Simulation summary

free-standing 2H-WSe₂ ML with Ru at one W site and an H atom adsorbed beside it by rev-vdW-DF2 (remark: the same atoms are lower as another defect; not checked against measurements) -> formation energy when neutral (from hcp Ru, H2 gas and bcc W) 2.64 eV
adjacent Si_B + H_ads pair in freestanding 1L h-BN by rev-vdW-DF2 (remark: depends on the cell's size; not checked against measurements) -> formation energy when neutral (from diamond-structure Si, H2 gas and α-B) 1.30 eV